Compound & System & Functional & Remark & Result \\
\hline
amorphous SiO2 with 4.1 OH per nm² & reaction Si(nBu)(OH)3 → C4H11O3Si* + H* (by O-H scission, opening one of the surface's Si-O bonds; Si(nBu)(OH)3 = butyltrihydroxysilane), 1.45 nm² cell, gas at 10 Pa & transition-state theory on r2SCAN+rVV10 & this method missed its lab check on sticking probabilities; one patch of a glass that a learned potential made; the product can fall back, so it assumes a further step that takes 1 s; the slab has a lower form & lg(r$_{net}$ / s⁻¹) per site, competing pathways excluded, T = 150 °C 2.6; lg(r$_{net}$ / s⁻¹) per site, competing pathways excluded, T = 250 °C 0.4; lg(r$_{net}$ / s⁻¹) per site, competing pathways excluded, T = 350 °C -2.2; lg(r$_{net}$ / s⁻¹) per site, competing pathways excluded, T = 450 °C -4.1 \\
a-InGaZnO$_4$ & In atom (bonded to 5 O; to 6 O without the defect; 2.19 Å from the defect) at an O vacancy (charge +2; the missing O was bonded to 3 In and 1 Ga; nearest metals Ga at 2.2 Å, In at 2.2 Å, In at 2.3 Å, In at 2.6 Å and Ga at 3.4 Å) & HSE06 on r2SCAN geometries & such values missed their lab check, which had only other elements; a learned potential made the glass & nuclear quadrupole interaction constant C_Q(¹¹⁵In) 205 MHz \\